Calculated properties

We ran r2SCAN ΔSCF on r2SCAN+rVV10 geometries on a surface Hf atom (bonded to 4 O, and to O of the adsorbate; 0.8 Å below the adsorbate-free surface's top heavy atom) beside intact adsorbed MoO2Cl2 on bare (001) surface of monoclinic HfO$_2$ (coverage 0.95 × 10¹⁴ cm⁻²) (remark: its lab check passed, but had no case like this; the surface is metastable, as it has a lower form; partly dissociated, with a bond stretched by over 18%; its calibration, in a metal, may not carry over; at best metastable, as a reacted form is lower; a bond of the surface opens; less sure for a transition metal in a compound) and found that its BE(Hf 4f7/2) relative to E$_{vac}$ of the surface prior to adsorption (single-line experimental calibration) is 21.98 eV.